{"compound": "Al", "space_group": "Fm-3m", "system": "randomly placed Br atoms on Al sites, 2.9 per 100 lattice sites, atoms at rest, averaged over directions", "method": "r2SCAN + Kubo-Greenwood on PBEsol geometries", "remark": "many defects may have changed form on relaxing", "electrical resistivity in the T → 0 limit [micro-ohm cm]": 12.1, "ρ_res/c (c = defect concentration) [μΩ cm per % of sites]": 4.2}
{"compound": "α-cristobalite SiO2(101) surface with 4.9 single silanol groups per nm²", "system": "band of the O-H stretch of hydrogen-bonded OH bonded to Si (mixed with the O-H stretch of hydrogen-bonded OH bonded to Ge; the lower in wavenumber of 2 such; one mode per cell) at the reacting site before the step Ge-O-H* + HfCl4 → Ge-O-HfCl3* + HCl (earlier: GeCl4 binds at O-H and loses Cl as HCl, then H2O replaces the grafted group's Cl with OH, releasing HCl (three times)), 1.6 nm² per periodic cell", "method": "PBEsol", "average bond length for the stretching mode [Å]": 1.006}
{"compound": "otherwise clean GaAs(110) surface", "system": "reaction CH3* + H* → CH4(g) (recombinative desorption) at two bonded surface atoms (Al-CH3 and As-H), in-plane supercell area 1.35 nm²", "method": "rev-vdW-DF2//r2SCAN+rVV10", "remark": "r2SCAN+rVV10 missed its lab check on barriers; a higher saddle may lie on the way", "activation energy Ea [eV]": 1.34, "reverse barrier from the adsorbed products [eV]": 1.49}
{"compound": "splitting of SiH(CH3)2* into co-products SiHCH3* and CH3* on the (111) face of platinum", "method": "RPBE//rev-vdW-DF2", "remark": "an earlier saddle may be higher; a reactant or product has no intact minimum; further bonds break past the saddle", "forward activation barrier from the adsorbed reactant [eV]": 0.28}